Simulation summary

formula	system	method	remark	result
HCOOH adsorbed on Ge(100)-(2×1) with one OH and one H per dimer, all OH on the same side of the row	non-dissociative adsorption, θ = 0.78 nm⁻²	r²SCAN+rVV10	not checked against measurements	adsorption energy (negative if bound) -0.87 eV
cyclo-CH$_{2}$CH$_{2}$CH$_{2}$CH$_{2}$CH$_{2}$CH$_{2}$CHCH adsorbed on Rh(100)	-	r²SCAN+rVV10//rev-vdW-DF2	the same calculation in rev-vdW-DF2 missed its lab check	adsorption energy E$_{ads}$ (negative = bound) -2.27 eV; formation energy ΔE$_{f}$ with respect to gaseous CH$_{4}$ and H$_{2}$ 5.47 eV
CO adsorbed on Mo(110) precovered with 6.2 I per nm²	1.12 nm² cell	r²SCAN+rVV10//rev-vdW-DF2	the same calculation in rev-vdW-DF2 missed its lab check on clean surfaces	adsorption energy E$_{ads}$ (negative = bound) -1.85 eV; ΔE$_{ads}$ relative to the clean surface (positive = weaker adsorption) 0.32 eV
NH$_{2}$ on AlN(10-10) capped by one F per surface Al and one H per surface N	non-dissociative adsorption, θ = 1.08 nm⁻²	ωB97M-V//r²SCAN+rVV10	not checked against measurements	adsorption energy (negative if bound) -0.58 eV